Simulation summary

At the DFT-HSE06 level, ordered As2Te0.5Se2.5 (No. 8) shows a calculated electronic band gap of 1.0 eV. When As2Te0.5Se2.5 (alloy, amorphous) is measured, the optical gap is 1.13 eV (298 K, photon energy where absorption coefficient is about 8 cm-1, optical transmission).
At the r2SCAN+U level, Li2ZnMo2O8 (No. 146) shows a V/N of 15 Å³/atom.
According to DFT-r2SCAN, W2Re2AlSi7 (No. 44) has a V/N of 13 Å³/atom.
At the a hydrogen-like model (on r2SCAN+rVV10's band mass) level, interstitial H in Cd3Sn2TeI4Br4 (P-3m1) (remark: a hydrogen-like estimate) shows an acceptor ionization energy of 0.08 eV and a min(ET − EV, EC − ET) for the deepest defect level of 0.08 eV.
According to DFT-r2SCAN, Sc2Zr7N10 (P63/mmc) has a bulk modulus B0 of 218 GPa.
At the DFT-r2SCAN level, Ba2Sr3BiCuTi5O18 (P3) shows a theoretical density of 6.05 g/cm3, an energy above the convex hull of competing phases of 45 meV atom⁻¹ and a cohesion energy of 5.99 eV atom⁻¹.
At the DFT-r2SCAN level, Lu4Te5 (No. 2) shows an elastic shear modulus of 32 GPa and a Young's modulus E of 80 GPa.
According to r2SCAN+rVV10, Cu9Sn6Sb2 (No. 164) has a V/N of 18 Å³/atom.
At the DFT-r2SCAN level, BaAu2O4 (No. 62) shows a net magnetization of 0.0 μB/atom.
According to DFT-HSE06, Mn2ZrO6 (No. 60) has a calculated minimum direct band gap of 3.34 eV.
At the DFT-r2SCAN level, L12 TaRh3 (No. 221) shows a bulk modulus B0 of 287 GPa.
According to the RPA on formation and cohesion (on r2SCAN's orbitals), YScSb (No. 129) has a formation energy E_f at the RPA level of -1.00 eV atom⁻¹ and a RPA cohesive energy of 4.64 eV atom⁻¹.
At the DFT-r2SCAN level, the (210) surface of Zr3As (P42/n) shows a work function of 3.2 eV.
At the DFT-r2SCAN level, ordered Ba0.5Sr0.5Ca2Ru4Si4 (No. 123) shows an elastic shear modulus of 52 GPa and a Young's modulus E of 126 GPa.
According to DFT-r2SCAN, the (11-22) surface of ThTi2O6 (P-31m) has a surface formation energy of 1.1 J/m².
According to DFT-HSE06, SrCa2(OH)F5 (R-3m) has a calculated minimum direct band gap of 6.58 eV.
According to DFT-r2SCAN, YMn3SnB (No. 191) has a calculated electronic band gap of 0.0 eV.
According to DFT-r2SCAN, the (001) surface of LaZr4Ru3Sn (P4/nmm) has a surface formation energy of 0.6 J/m².
At the DFT-r2SCAN level, silver pyrovanadate (No. 5) shows a calculated electronic band gap of 1.9 eV.
At the DFT-r2SCAN level, Sc15VRu8OsPt7 (No. 8) shows a net magnetization of 0.0 μB/atom.
At the DFT-r2SCAN level, Dy2O3 (R-3m) (no spin) shows an elastic shear modulus of 29.9 GPa and a Young's modulus E of 83.9 GPa. When Dy2O3 (Ia-3) is measured, the shear modulus is 65 GPa (ceramic, 298 K, extrapolated to zero porosity) and the Young's modulus is 170.5 GPa (ceramic, pore-free).
At the DFT-r2SCAN level, NaPd4Si4 (No. 97) shows a V/N of 17 Å³/atom.
According to DFT-r2SCAN, WPtSi4 (110) (No. 64) has a work function of 4.8 eV.
According to r2SCAN+U, lithium manganese(III) oxide (No. 14) has a theoretical density of 4.36 g/cm3 and an energy above the convex hull of competing phases of -37 meV atom⁻¹. When LiMnO2 (orthorhombic, Pmmn) is measured, the density is 4.2 g/cm³.
At the r2SCAN+rVV10 level, Sr4As2Te (211) (No. 122) (remark: perhaps lowered by a distortion) shows a surface formation energy of 0.8 J/m².
At the r2SCAN+rVV10 level, Ba3SbTe (No. 156) (nonmagnetic calculation) shows a V/N of 54 Å³/atom.
At the r2SCANh level, ZnGa3TiN5 (P1) shows a calculated electronic band gap of 3.5 eV.
According to r2SCAN0, ordered Sr2Mg0.5Zn0.5Pt3F18 (No. 2) has a V/N of 14 Å³/atom.
At the DFT-r2SCAN level, Cu3Ti4Te8 (No. 164) (remark: the magnetic order is undecided) shows a maximum local magnetic moment of 0.79 μB, a saturation magnetisation μ_0M_s of 0.00 T, an absolute spin polarisation at the Fermi level of 0.00 % and an energetic preference for ferromagnetism over the lowest-lying alternative ordering of -2 meV per magnetic atom.
At the DFT-r2SCAN level, Ag2WSe4 (No. 121) (elements: metals) shows a lowest antisite pair formation energy of 2.33 eV.
At the r2SCANh level, RaZn7Sc16O32 (No. 8) shows a theoretical density of 4.65 g/cm3 and an energy above the convex hull of competing phases of 114 meV atom⁻¹.
At the r2SCAN+rVV10 level, RbK2Ta(O2)4 (No. 121) shows a heat of formation of -1.6 eV atom⁻¹.